compound & space group & case & theory & remark & result & lab value \\
\hline
cubic aluminium nitride & F$\bar{4}$3m & -0.5% strain applied along the [111] axis & rSCAN & - & calculated energy band gap 3.94 eV & unstrained AlN (zincblende, F-43m): band gap 5.34 eV \\
tetragonal ZnLa$_2$Ca & P4/mmm & - & mBEEF & - & N(E) within ~0.2 eV of E$_F$ 0.977 states/eV per atom & - \\
tetragonal BeMgSi$_2$As$_4$ & I$\bar{4}$ & - & r2SCAN+rVV10+SOC & - & conduction-band effective mass 0.38 m_0 & - \\
rhombohedral Li$_2$KP & R3m & - & PBEsol & without LO-TO splitting & ω$_{max}$(Γ) 470 cm⁻¹ & - \\
Na2YBiTe4 & P2/m & - & r2SCAN & without LO-TO splitting & ω$_{max}$(Γ) 173 cm⁻¹ & - \\
monoclinic SnIn$_3$La$_2$ & Cm & - & HSE06 & - & N(E) within ~0.2 eV of E$_F$ 0.433 states/eV per atom & - \\
monoclinic RuTa$_5$ & C2/m & - & HSE06 & - & N(E) within ~0.2 eV of E$_F$ 0.556 states/eV per atom & - \\
tetragonal TaBiSe$_4$ & I4$_1$/a & - & HSE06 & - & heat of formation -0.39 eV atom⁻¹ & - \\
Dy2CuAu & Fm-3m & - & r2SCAN & - & N(E) within ~0.2 eV of E$_F$ 4.228 states/eV per atom; Fermi-surface average of v$_F$ 0.868 10⁵ m/s; spin polarisation near the Fermi level -87.68 %; maximum local spin moment 4.647 μ_B & - \\
monoclinic ordered PbZnSe$_{1.5}$Te$_{0.5}$ & Cm & - & PBEsol & - & mean atomic volume 28.0 Å3/atom & - \\
rhombohedral ordered Mg$_{0.75}$Zn$_{0.25}$Se & R$\bar{3}$m & - & revPBE0+SOC & - & calculated energy band gap 2.46 eV & - \\
cubic W$_2$VHf & F$\bar{4}$3m & - & rSCAN & - & heat of formation 0.07 eV atom⁻¹ & - \\